Calculated properties

Within DFT-r2SCAN, the (110) surface of TiTaCo2 (P4/mmm) (4.0 Å film) is found to have a density of states within about 0.2 eV of the Fermi energy of 0.977 states/eV per atom. Within DFT-r2SCAN, the CaAuGa (100) surface (C2/m, No. 12) (7.7 Å film) is found to have a density of states within about 0.2 eV of the Fermi energy of 0.603 states/eV per atom. The (100) surface of La3Ir (Pnma) (7.3 Å film) was studied in DFT-HSE06, where its density of states within about 0.2 eV of the Fermi energy equals 0.862 states/eV per atom. Within DFT-PBEsol, the Zr₃NbBi (001) surface (C2/m, No. 12) (11.0 Å film) is found to have a density of states within about 0.2 eV of the Fermi energy of 1.300 states/eV per atom. Within N12, the ζ-V₄C₃ (11-20) surface (4.3 Å film) is found to have a density of states within about 0.2 eV of the Fermi energy of 0.765 states/eV per atom. Within DFT-HSE06, the SrLaIr₂Ga₂ (11-20) surface (P-3m1, No. 164) (6.4 Å film) is found to have a density of states within about 0.2 eV of the Fermi energy of 0.487 states/eV per atom. TaV₂Ru (F-43m, No. 216) was studied in DFT-r2SCAN, where its density of states within about 0.2 eV of the Fermi energy equals 0.641 states/eV per atom and its mean magnitude of the group velocity on the Fermi surface equals 4.430 10⁵ m/s. Within r2SCAN+rVV10, the Co₂Cu₅ (100) surface (Immm, No. 71) (3.7 Å film) is found to have a density of states within about 0.2 eV of the Fermi energy of 0.413 states/eV per atom and a max. atomic spin moment ms of 2.041 μ_B. Within DFT-PBEsol, Sc₄Ru₃Si (P4/mmm, No. 123) is found to have a density of states within about 0.2 eV of the Fermi energy of 0.505 states/eV per atom, a VRH shear modulus G of 62.47 GPa, a Young's modulus E in the Hill approximation of 163.3 GPa, a c11 of 230.2 GPa, a c12 of 102.0 GPa and a c13 of 96.82 GPa. A (001) slab of HfNb₂Ge (about 8 Å thick (on the ordered crystal's own axes), with Ta for the outermost Nb) was studied in DFT-r2SCAN, where its density of states within about 0.2 eV of the Fermi energy equals 0.856 states/eV per atom. the Sr₂Ni₃ (10-10) surface (P-3m1, No. 164) (3.5 Å film) was studied in PBEsol+SOC, where its density of states within about 0.2 eV of the Fermi energy equals 1.107 states/eV per atom, its max. atomic spin moment ms equals 0.468 μ_B and its maximum absolute m_orb over all atomic sites equals 0.045 μ_B. Nb₂Pt₃ (Immm, No. 71) was studied in DFT-r2SCAN, where its density of states within about 0.2 eV of the Fermi energy equals 0.561 states/eV per atom. Within DFT-HSE06, Pt (I4/mmm) is found to have a density of states within about 0.2 eV of the Fermi energy of 0.896 states/eV per atom and a mean magnitude of the group velocity on the Fermi surface of 8.049 10⁵ m/s. YScSb₂ (P-3m1, No. 164) was studied in MVS, where its density of states within about 0.2 eV of the Fermi energy equals 0.134 states/eV per atom. A (110) slab of TaOsSb (about 13 Å thick (on the ordered crystal's own axes), with Bi for the outermost Sb) was studied in DFT-PBEsol, where its density of states within about 0.2 eV of the Fermi energy equals 0.290 states/eV per atom. The (100) surface of MgIrP (Pnma) (9.5 Å film) was studied in MGGAC, where its density of states within about 0.2 eV of the Fermi energy equals 0.352 states/eV per atom.